Fe2Pd8Pt [C2/m] by EAM (force field) -> bulk modulus B 193 GPa
Cs₂ZnSi [#63] by GGA-PBEsol -> bulk modulus B 15 GPa
CaIn2Pb [P4/mmm] by WC -> bulk modulus B 42 GPa
Hf₃Ru₄Zn [#166] by PET-OMat-S (machine-learned potential) -> bulk modulus B 188 GPa